Simulation summary

Calculations on LaYFe2C4 (P1) (1 + 1 superlattice) with SevenNet-0 (machine-learned potential) yield an elastic Debye temperature of 423.1 K.
Calculations on Al10MoW (No. 149) (1:1 superlattice) with PET-OMat-S (machine-learned potential) yield an elastic Debye temperature of 597.8 K.
Calculations on CGaLaScY (No. 47) (1:1 superlattice) with PET-OMAD-S (machine-learned potential) yield an elastic Debye temperature of 355.8 K.
Calculations on Pd6AlIn (R-3m) (2 + 2 superlattice) with DFT (PBEsol) yield an elastic Debye temperature of 298.7 K.